r²SCAN run on Ho1 Mn12 in I-4m2 finished: shear modulus = 62 GPa, Young modulus = 142 GPa
r²SCAN run on Cs2 Sb2 Si1 in Ibam finished: shear modulus = 6 GPa, Young modulus = 16 GPa
r²SCAN run on Ca2 La1 Se1 in P4/nmm finished: shear modulus = 19.2 GPa, Young modulus = 47.8 GPa
r2SCAN+D4 run on S53 W26 in Pm finished: shear modulus = 36 GPa, Young modulus = 87 GPa